Calculated properties

Formula & Space group & Case & Functional & Remark & Result \\
\hline
c-boron nitride & - & C substituting for N complexed with the B vacancy ($\mathrm{C_{N}}$–$\mathrm{V_{B}}$), charge -1, spin 1/2, about Cs symmetry, nucleus: B with 4 N at 1.52 to 1.59 Å, 1.52 Å from the atom with the most spin, mean of 2 alike, the higher in isotropic coupling's size of 2 such & DD-PBE0 on HSE06 geometries & - & isotropic ¹¹B hyperfine coupling a -12.6 MHz; axial ¹¹B hyperfine coupling b (A∥ = a + 2b) 1.93 MHz; quadrupole coupling eQVzz/h of ¹¹B -0.56 MHz; net spin on the atom (in its Voronoi cell) -0.004 electrons \\
Fe adatom on bare NiAl(110) & - & - & r2SCAN+rVV10 & - & distance to the nearest Ni atom (at its lowest site) 2.30 Å; height above the clean surface's outermost atom (at its lowest site) 1.54 Å; Bader charge (at its lowest site) -0.09 e; magnitude of its Hirshfeld spin moment (at its lowest site) 3.23 μB \\
amorphous indium gallium zinc oxide with an atomic ratio of In:Ga:Zn = 10:1:1 & - & O atom (bonded to 2 In, 1 Ga and 1 Zn; 2.99 Å from the defect) at an O vacancy with one H 2.5 Å away (charge -1; as H on metal; the missing O was bonded to 3 In and 1 Ga; the metals nearest to the vacant site are Ga at 1.6 Å, In at 2.1 Å, In at 2.2 Å, In at 2.4 Å and In at 3.6 Å) & HSE06 on r2SCAN geometries & such values missed their lab check; a learned potential made the glass; the structure isn't a minimum in HSE06; metals trap two of the electrons, and in HSE06 such forms are almost never as stable as charge +1 & quadrupole coupling C_Q of ¹⁷O -2.44 MHz \\
hydroxylated anatase TiO2(001), with 4.7 terminal OH per nm² & - & F atom (bonded to Cl) of intact adsorbed ClF3, coverage 0.78 per nm² & r2SCAN on r2SCAN+rVV10 geometries & the real surface's full reconstruction is left out; partly dissociated, with a bond stretched by over 18% & Bader charge of F (ground state) -0.50 e \\
monoclinic zirconia & #14 & Pd substituting for Zr ($\mathrm{Pd_{Zr}}$), total spin moment of 1 μB in the -1 charge state and 0 μB in the -2 charge state, with a metastable structure in the -2 charge state & HSE & a lower electronic state was found; such values missed their lab check & emission width at 0 K (electron capture at charge -1) 0.54 eV \\
Si (silicon) & - & B substitutional complexed with a Pt substitutional ($\mathrm{B_{Si}}$–$\mathrm{Pt_{Si}}$), lowest-energy structure taken separately for each charge & DD-r2SCAN & - & lowest principal value of the elastic dipole (positive if it expands the crystal) (charge 0) -15.0 eV; middle principal value of the elastic dipole (positive if it expands the crystal) (charge 0) -15.0 eV; highest principal value of the elastic dipole (positive if it expands the crystal) (charge 0) -7.5 eV \\
Co(0001) (clean surface) & - & Br atom (bonded to 3 Co of the surface; one of 3 alike) of reacted SiBr4 (split into BrSi (on Co) and 3 × Br (on Co)), coverage = 1.19/nm2 & r2SCAN ΔSCF on r2SCAN+rVV10 geometries & not checked against measurements; other products may be lower & core-level Br 3d5/2 binding-energy shift (relative to Br bonded to Si in gaseous SiBr4, after adding the adsorbate-free surface's work function) -2.57 eV; initial-state part of the Br 3d5/2 shift (relative to Br bonded to Si in gaseous SiBr4, after adding the adsorbate-free surface's work function) 0.28 eV; final-state (screening) part of the Br 3d5/2 shift (relative to Br bonded to Si in gaseous SiBr4, after adding the adsorbate-free surface's work function) -2.85 eV \\
reconstructed F-terminated a-SiO$_2$ surface & - & one impact of a neutral 25 eV Xe atom, 0 K slab, normal-incidence trajectory whose line lies 0.56 Å from F 1.4 Å under the top and 0.92 Å from Si 2.3 Å under the top, taken at the projectile's force maximum & r2SCAN molecular dynamics & the slab is thin for this impact; one trajectory, not a mean; a learned potential made the glass & depth of the projectile (below the host's highest atom, negative above it) -0.25 Å \\
bare (010) surface of NiSi (space group Pnma, b < a and b < c) & - & surface Si atom (bonded to 4 Ni, and to C and Co of the adsorbate; 0.2 Å above the adsorbate-free surface's top heavy atom) beside intact adsorbed CoCp(CO)2, coverage = 0.89/nm2 & r2SCAN+rVV10 & the thin slab distorts; the surface is metastable, as it has a lower form; partly dissociated, with a bond stretched by over 18% & shortest bond length Si-Ni 2.28 Å; longest bond length Si-Ni 2.42 Å; bond length Si-C (to the adsorbate) 2.22 Å; bond length Si-Co (to the adsorbate) 2.24 Å \\
gas-phase reaction SiH(CH$_3$)$_2$(OH) + H$_2$O → SiH(CH$_3$)(OH)$_2$ + CH$_4$ & - & - & transition-state theory with Eckart tunneling on CCSD(T)//ωB97X-D3(BJ) & the same calculation in ωB97M-V missed its lab check on rates & log10 of the rate constant in cm³ molecule⁻¹ s⁻¹ (100 °C, high-pressure limit) -38.4; log10 of the rate constant in cm³ molecule⁻¹ s⁻¹ (200 °C, high-pressure limit) -33.5; log10 of the rate constant in cm³ molecule⁻¹ s⁻¹ (300 °C, high-pressure limit) -30.2; log10 of the rate constant in cm³ molecule⁻¹ s⁻¹ (400 °C, high-pressure limit) -27.9 \\
SiO2 on 4H-SiC(11-20) & - & O vacancy (charge +2; 0.6 Å into the amorphous SiO2 from the interface; nearest its centre are Si at 1.9 Å, O at 2.1 Å and Si at 2.2 Å) in a stack & PBEsol on HSE06 geometries & atoms' shifts narrowly missed their lab check; one small model of the interface & initial-state O 1s binding-energy shift caused by the defect (one atom 3.4 Å from the defect's centre) 0.84 eV; initial-state Si 2p binding-energy shift caused by the defect (one atom 3.4 Å from the defect's centre) 1.04 eV; initial-state O 1s binding-energy shift caused by the defect (one atom 3.5 Å from the defect's centre) 0.93 eV; initial-state Si 2p binding-energy shift caused by the defect (one atom 3.6 Å from the defect's centre) 0.96 eV; initial-state O 1s binding-energy shift caused by the defect (one atom 3.6 Å from the defect's centre) 0.80 eV \\
initially clean GaAs(110) after adsorption of 26.6 O atoms per nm² & - & reaction H2O(g) → O(surface) + H2(g), 1.35 nm² surface cell & rev-vdW-DF2//r2SCAN+rVV10 & r2SCAN+rVV10 missed its lab check on metals; a rebuilt layer, which a real surface needn't reach & mean reaction energy (from zero up to this coverage) 0.06 eV \\
monoclinic HfO2 & P21/c & S on O's site next to Sn on Hf's site, charge -1, spin 1/2, on the O site with 3 Hf at a mean 2.08 Å, about C1 symmetry, nucleus: O with 3 Hf at 2.11 to 2.19 Å, 2.46 Å from the atom with the most spin & DD-PBE0 on HSE06 geometries & this charge is never the stable one & isotropic ¹⁷O hyperfine coupling a -33.6 MHz; axial ¹⁷O hyperfine coupling b (A∥ = a + 2b) -4.45 MHz; quadrupole coupling eQVzz/h of ¹⁷O -0.69 MHz; net spin on the atom (in its Voronoi cell) 0.044 electrons \\
bare tetragonal SrTiO3(001), TiO2-ended & - & ordered monolayer of the sulfonic acid C8H18O3S (R-SO3H → RSO3* + H*, R = octyl, H* on a surface anion), 2.2 molecules/nm², 2 per cell & BEEF-vdW on rev-vdW-DF2 geometries & this kind of calculation missed its lab check; such changes were mostly too negative & change in work function on coating (the step in the vacuum level, with no band bending) -0.01 eV \\
AlN (aluminum nitride) & - & Li substituting for Al complexed with Mg substituting for Al ($\mathrm{Li_{Al}}$–$\mathrm{Mg_{Al}}$), lowest-energy structure taken separately for each charge & DD-r2SCAN & the spin is unsure; its two charges lie on unlike sites or axes; not checked against measurements & transition level above valence band (0/-1) 1.44 eV; pressure coefficient of the transition level's height above the valence band (0/-1) -1 meV/GPa; pressure coefficient of the transition level's depth below the conduction band (0/-1) 45 meV/GPa \\
amorphous indium gallium zinc oxide with an atomic ratio of In:Ga:Zn = 3:2:1 & - & In atom (bonded to 6 O; 3.83 Å from the defect) at an O vacancy holding one H (charge +1; as H on metal; the missing O was bonded to 2 In and 1 Ga; nearest metals In at 1.9 Å, In at 2.1 Å, Ga at 2.7 Å, Ga at 3.1 Å and Ga at 3.4 Å) & r²SCAN & such values missed their lab check, which had only other elements; a learned potential made the glass & quadrupole coupling C_Q of ¹¹⁵In -133 MHz; field-gradient asymmetry η 0.32 \\
Si$_3$N$_4$/Al$_{0.25}$Ga$_{0.75}$N stack with interfaces on the polar Al$_{0.25}$Ga$_{0.75}$N faces & - & N atom (bonded to 1 N at 1.52 Å, 2 Si at 1.90 to 1.92 Å and 1 Ga at 2.13 Å; 0.0 Å from the defect's centre; 1.4 Å into the amorphous Si3N4 from the interface at the metal face (0001) of Al0.25Ga0.75N) at an N dangling bond (backed by two Si and one Ga) (charge +1; 1.4 Å into the amorphous Si3N4 from the interface at the metal face (0001) of Al0.25Ga0.75N) in a stack & HSE06 ΔSCF & atoms' shifts narrowly missed their lab check; one small model of the interface; includes this model's interface dipole & core-level N 1s binding-energy shift (relative to the mean line inside the Al0.25Ga0.75N without the defect) 2.74 eV \\
amorphous indium gallium zinc oxide with an atomic ratio of In:Ga:Zn = 2:3:1 & - & O atom (bonded to 2 In and 1 Ga; 2.62 Å from the defect) at interstitial H (charge -1; as H on metal; nearest metals In at 1.9 Å, In at 2.0 Å, Ga at 2.7 Å, In at 3.1 Å and Zn at 3.2 Å) & HSE06 on r2SCAN geometries & such values missed their lab check; a learned potential made the glass; usually not the lowest form at this charge; includes a lasting rearrangement of the glass & quadrupole coupling C_Q of ¹⁷O 5.06 MHz \\
beta-gallium oxide & #12 & N substituting for O complexed with Zn substituting for Ga ($\mathrm{N_{O}}$–$\mathrm{Zn_{Ga}}$), charge +3, spin 1/2, on the Ga site with 4 O at a mean 1.84 Å and the O site with 3 Ga at a mean 1.91 Å, about Cs symmetry, nucleus: O with 3 Ga at 1.81 to 1.95 Å, 3.04 Å from the atom with the most spin & HSE & - & isotropic ¹⁷O hyperfine coupling a -3.78 MHz; axial ¹⁷O hyperfine coupling b (A∥ = a + 2b) -1.61 MHz; quadrupole coupling eQVzz/h of ¹⁷O 6.68 MHz; field-gradient asymmetry η 0.15; net spin on the atom (in its Voronoi cell) 0.006 electrons; net p spin on the atom (in its PAW sphere) 0.005 electrons \\
the aqueous cleavage of the Si-C bond of Si(OH)F2-CH3 (a cluster model of a low-k organosilicate) by H3PO4 & - & 3 further explicit waters, etchant at 1 mol/L, associative path & ωB97M-V/C-PCM//B3LYP-D4 & this method missed its lab check & Gibbs energy barrier at 25 °C (largest rise from the reactants or any minimum reached first) 169.0 kJ/mol; log10 of the Eyring rate per bond in s⁻¹ (25 °C, 1 mol/L of etchant) -16.8 \\
hydrogenated a-Si containing 10 atomic percent hydrogen (represented by H$_{12}$Si$_{108}$) & - & reaction Si-Si + CH3OH → Si-OCH3 + H-Si of one molecule with one Si-Si bond, at one 2.45 Å bond picked for a low transition state, with the attacked Si bonded to 1 H and 3 Si, and the leaving Si to 4 Si at angles of 109°, 119° and 122° to the bond & transition-state theory on r2SCAN+rVV10 & not checked against measurements; a learned potential made the glass; no tunnelling or back reaction & log10 of the prefactor in s⁻¹ (including the zero-point term, 25 °C) 13.2; log10 of the rate constant in s⁻¹ (once the molecule is beside the bond, 400 °C) 3.2; log10 of the prefactor in s⁻¹ (including the zero-point term, 400 °C) 12.2; log10 of the rate constant in s⁻¹ (once the molecule is beside the bond, 900 °C) 6.7; log10 of the prefactor in s⁻¹ (including the zero-point term, 900 °C) 11.9 \\
GaN(0001) with an Cl to top-Ga ratio of 3:4 & - & one impact of a neutral 25 eV Ar atom, projectile launched perpendicular to the surface, aimed to miss chlorine at height 1.8 Å by 1.42 Å and gallium at depth 0.1 Å by 0.16 Å, 0 K substrate, negative depths lie above the highest host atom & r2SCAN molecular dynamics & one trajectory, not a mean & distance from the projectile to its nearest atom (at 1.2 fs) 3.67 Å; distance from the projectile to its nearest atom (at 7.1 fs) 3.08 Å; distance from the projectile to its nearest atom (at 13 fs) 2.53 Å; distance from the projectile to its nearest atom (at 19.2 fs) 2.08 Å; distance from the projectile to its nearest atom (at 26.1 fs) 1.92 Å; distance from the projectile to its nearest atom (at 34 fs) 2.22 Å \\
gaseous CrO2(NEtMe)2 & - & name: bis(ethylmethylamido)dioxochromium & binary-encounter-Bethe (BEB) theory on Hartree-Fock orbitals with an ωB97M-V threshold & not checked against measurements; its ionization threshold is unsure & peak total electron-impact ionization cross section 24.9 Å²; electron energy at the peak of the ionization cross section 84 eV \\
a 3-atom Co cluster on Mo(110), with half a layer of O in threefold hollows (2×1) & - & lowest form found, including any reaction with the surface & r2SCAN+rVV10 & this method missed its lab check; it reacts with the surface, and a lower structure may well be missing; the reference is hcp Co, though this method puts fcc lower & energy per atom relative to the bulk metal 1.19 eV \\